Simulation summary

| formula | space group | theory | result | experiment |
|---|---|---|---|---|
| C9H9ClN4O | P-1 | r2SCAN+rVV10 shifted to the HSE06 gap | refractive index at long wavelengths 1.80; electronic permittivity 3.24; refractive index at 589 nm 1.85; birefringence at long wavelengths 0.483; birefringence at 589 nm 0.550; Abbe number 22 | - |
| La2MnO6 | C2/c | r2SCAN+U shifted to the HSE06 gap | refractive index at long wavelengths 2.23; electronic permittivity 4.98; refractive index at 589 nm 2.40; birefringence at long wavelengths 0.090; birefringence at 589 nm 0.224; onset of direct absorption at 1 per μm 2.11 eV | - |
| HfO2 | C2/m | r2SCAN shifted to the HSE06 gap | refractive index at long wavelengths 1.90; electronic permittivity 3.59; refractive index at 589 nm 1.92; birefringence at long wavelengths 0.056; birefringence at 589 nm 0.059; Abbe number 48 | HfO2 (phase not stated): refractive index = 1.95 (infrared), electronic permittivity = 4 (refractive index squared) |
| Cm4VO4Se4 | C2/m | r2SCAN shifted to the HSE06 gap | refractive index at long wavelengths 2.65; electronic permittivity 7.03; refractive index at 589 nm 2.81; birefringence at long wavelengths 0.187; birefringence at 589 nm 0.620; onset of direct absorption at 1 per μm 1.91 eV | - |
| K5H3Cl2 | C2/m | r2SCAN+rVV10 shifted to the HSE06 gap | refractive index at long wavelengths 1.56; electronic permittivity 2.44; refractive index at 589 nm 1.59; birefringence at long wavelengths 0.003; birefringence at 589 nm 0.005; Abbe number 28 | - |
| ZnMo2O4 | Fd-3m | r2SCAN+U shifted to the HSE06 gap | refractive index at long wavelengths 2.25; electronic permittivity 5.06; refractive index at 589 nm 2.34; onset of direct absorption at 1 per μm 3.09 eV; calculated onset above band gap 0.65 eV; onset of direct absorption at 10 per μm 3.76 eV | - |
| LiPaBr6 | C2 | r2SCAN+rVV10 shifted to the HSE06 gap | refractive index at long wavelengths 1.97; electronic permittivity 3.87; refractive index at 589 nm 2.05; birefringence at long wavelengths 0.024; birefringence at 589 nm 0.030; Abbe number 15 | - |
| olivine-type CaCoGeO4 | - | r2SCAN+U shifted to the HSE06 gap | refractive index at long wavelengths 1.79; electronic permittivity 3.22; refractive index at 589 nm 1.82; birefringence at long wavelengths 0.064; birefringence at 589 nm 0.069; Abbe number 42 | - |